- amorphous indium gallium oxide with an atomic In:Ga ratio of 3:1, O atom (bonded to 1 In and 2 Ga at 1.83 to 2.17 Å), no defects, quench #6: r2SCAN with semicore states (remark: such values missed their lab check; a learned potential made the glass) quadrupole coupling C_Q of ¹⁷O 4.67 MHz
- amorphous gallium zinc oxide with an atomic Ga:Zn ratio of 5:1, O atom (bonded to 2 Ga and 1 Zn at 1.81 to 2.00 Å) (the lower in coupling of 2 such), no defects, quench #8: r2SCAN with semicore states (remark: such values missed their lab check; a learned potential made the glass) quadrupole coupling C_Q of ¹⁷O -2.85 MHz
- amorphous In-Ga-Zn-O (In:Ga:Zn = 1:2:1), O atom (bonded to 4 In and 1 Ga at 2.10 to 2.61 Å), no defects, quench #7: LAK on r2SCAN geometries (remark: such values missed their lab check; a learned potential made the glass) quadrupole coupling C_Q of ¹⁷O 1.96 MHz
- amorphous In-Zn oxide (In:Zn = 1:3), O atom (bonded to 1 In and 3 Zn; 3.49 Å from the defect) at an O vacancy holding one H (charge -1; as H on metal; the missing O was bonded to 1 In and 3 Zn; nearest metals Zn at 1.5 Å, Zn at 1.9 Å, In at 2.2 Å, Zn at 2.7 Å and Zn at 2.9 Å): r2SCAN meta-GGA (remark: such values missed their lab check; a learned potential made the glass; it may ionize in a larger cell; metals trap two of the electrons, and in HSE06 such forms are almost never as stable as charge +1) quadrupole coupling C_Q of ¹⁷O 1.06 MHz, field-gradient asymmetry η 0.84
- amorphous In-Ga-Zn oxide (In:Ga:Zn = 2:1:1), O atom (bonded to 4 In; 2.75 Å from the defect) at interstitial H (charge +1; as a hydroxyl; nearest metals Zn at 2.6 Å, In at 2.7 Å, In at 3.0 Å, In at 3.0 Å and In at 3.0 Å): r2SCAN meta-GGA (remark: such values missed their lab check; a learned potential made the glass; includes a lasting rearrangement of the glass) quadrupole coupling C_Q of ¹⁷O -2.76 MHz, field-gradient asymmetry η 0.89
- amorphous In-Ga-Zn-O (In:Ga:Zn = 2:3:1), O atom (bonded to 1 In and 2 Ga; 3.59 Å from the defect) at interstitial H (charge +1; as a hydroxyl; nearest metals Ga at 2.5 Å, In at 2.6 Å, In at 2.8 Å, In at 2.8 Å and In at 3.1 Å): HSE06 on r2SCAN geometries (remark: such values missed their lab check; a learned potential made the glass) quadrupole coupling C_Q of ¹⁷O 3.88 MHz
- amorphous indium gallium oxide with an atomic In:Ga ratio of 1:5, O atom (bonded to 2 Ga; to 3 Ga without the defect; 3.54 Å from the defect) at an O vacancy holding one H (charge -1; as H on metal; the missing O was bonded to 3 Ga; nearest metals Ga at 1.8 Å, Ga at 1.8 Å, Ga at 2.6 Å, Ga at 3.4 Å and Ga at 3.5 Å): r2SCAN meta-GGA (remark: such values missed their lab check; a learned potential made the glass; metals trap two of the electrons, and in HSE06 such forms are almost never as stable as charge +1; includes a lasting rearrangement of the glass; the sign means little, as η is near 1) quadrupole coupling C_Q of ¹⁷O 5.27 MHz, field-gradient asymmetry η 0.99
- amorphous gallium zinc oxide with an atomic Ga:Zn ratio of 1:1, O atom (bonded to 4 Zn; 2.82 Å from the defect) at an O vacancy holding one H (charge -1; as H on metal; the missing O was bonded to 2 Ga and 2 Zn; nearest metals Ga at 1.7 Å, Zn at 2.1 Å, Ga at 2.3 Å, Zn at 2.4 Å and Zn at 2.8 Å): HSE06 on r2SCAN geometries (remark: such values missed their lab check; a learned potential made the glass; it may ionize in a larger cell; metals trap two of the electrons) quadrupole coupling C_Q of ¹⁷O -0.84 MHz
- amorphous indium gallium oxide with an atomic In:Ga ratio of 2:1, O atom (bonded to 2 In and 1 Ga; 3.88 Å from the defect) at an O vacancy (charge 0; the missing O was bonded to 4 In; nearest metals In at 1.8 Å, In at 1.9 Å, In at 2.4 Å, In at 2.5 Å and Ga at 3.5 Å): HSE06 on r2SCAN geometries (remark: such values missed their lab check; a learned potential made the glass; the sign means little, as η is near 1) quadrupole coupling C_Q of ¹⁷O 4.42 MHz
- amorphous In-Ga-Zn-O (In:Ga:Zn = 2:1:3), O atom (of a hydroxyl; neighbours Zn at 1.94 Å (which has 5 O), Zn at 1.97 Å (5 O); H at 0.966 Å; 0.97 Å from the defect) at interstitial H (charge -1; as a hydroxyl; nearest metals Zn at 2.3 Å, Zn at 2.4 Å, Ga at 2.7 Å, Zn at 2.9 Å and Ga at 3.0 Å): LAK on r2SCAN geometries (remark: such values missed their lab check; a learned potential made the glass; it may ionize in a larger cell; metals trap two of the electrons, and in HSE06 such forms are almost never as stable as charge +1) quadrupole coupling C_Q of ¹⁷O -7.89 MHz, field-gradient asymmetry η 0.54
- amorphous In-Ga-Zn-O (In:Ga:Zn = 3:1:1), O atom (bonded to 4 In; 2.36 Å from the defect) at an O vacancy with one H 2.9 Å away (charge -1; as H on metal; the missing O was bonded to 2 In, 1 Ga and 1 Zn; the metals nearest to the vacant site are In at 1.4 Å, Ga at 1.7 Å, In at 2.5 Å, Zn at 2.5 Å and In at 3.6 Å): r2SCAN meta-GGA (remark: such values missed their lab check; a learned potential made the glass; metals trap two of the electrons, and in HSE06 such forms are almost never as stable as charge +1) quadrupole coupling C_Q of ¹⁷O 2.21 MHz, field-gradient asymmetry η 0.80
- amorphous In-Ga-Zn-O (In:Ga:Zn = 5:1:3), O atom (bonded to 1 In and 2 Zn; 4.00 Å from the defect) at interstitial H (charge +1; as a hydroxyl; nearest metals Ga at 2.5 Å, In at 2.6 Å, In at 2.6 Å, In at 2.9 Å and In at 3.1 Å): r2SCAN meta-GGA (remark: such values missed their lab check; a learned potential made the glass) quadrupole coupling C_Q of ¹⁷O 4.41 MHz, field-gradient asymmetry η 0.33